- hexagonal CoAl₇ (P6̄m2), neutral missing Al atom (V_Al) (site 1 of 4), aluminum-rich, 32 atoms/cell: MACE-MPA-0 (machine-learned potential) formation energy 1.58 eV
- Zn6S2Se3Te (P3m1), neutral Zn vacancy (site 5 of 6), 36-atom cell, from the pure elements: PBE+D3 (remark: doubtful: it includes the strain energy of another functional's geometry) formation energy 1.40 eV
- anti-rutile dititanium nitride, neutral H interstitial (Hᵢ), titanium-rich, 24 atoms/cell: DFT (PBEsol) formation energy -0.65 eV
- orthorhombic Si₅C (Imm2), neutral C antisite on the Si site (C_Si) (next to 2 C), silicon-rich, 30 atoms/cell: DFT (PBEsol) formation energy 2.54 eV
- tetragonal Mg₂SnSiN₄ (I4̄), neutral Si antisite on the Sn site (Si_Sn), 40 atoms per supercell, pure elements as reference: PET-OMat-S (machine-learned potential) formation energy -2.78 eV
- Ge2SiN4 (Cc), neutral Li interstitial, 28-atom cell, from the pure elements: DFT (r2SCAN) (remark: doubtful: it includes the strain energy of another functional's geometry) formation energy 3.27 eV
- rhombohedral indium gallium zinc oxide (InGaZnO₄) (R3m), neutral Li interstitial (Liᵢ), 28 atoms per supercell, pure elements as reference: WC (remark: doubtful: it includes the strain energy of another functional's geometry) formation energy -0.14 eV
- purple plague (AuAl2) (Fm-3m), neutral Al vacancy, 24-atom cell, Au-rich: DFT (PBEsol) formation energy 1.17 eV
- trigonal InGa₃Al₂Sb₆ (P3m1), neutral missing Sb atom (V_Sb) (next to 1 Al and 3 Ga), 36 atoms per supercell, pure elements as reference: DFT (PBE) (remark: doubtful: it includes the strain energy of another functional's geometry) formation energy 2.07 eV
- monoclinic SnSi₄C₃Ge₂ (Cm), neutral Li interstitial (Liᵢ), 30 atoms per supercell, pure elements as reference: DFT (PBEsol) formation energy 0.79 eV
- PdAu3 (I4/mmm), neutral Pd vacancy, 32-atom cell, Au-rich: SevenNet-l3i5 (machine-learned potential) formation energy 0.51 eV
- NbWSe4 (P-6m2), neutral Nb vacancy, 24-atom cell, from the pure elements: WC (remark: doubtful: it includes the strain energy of another functional's geometry) formation energy 4.44 eV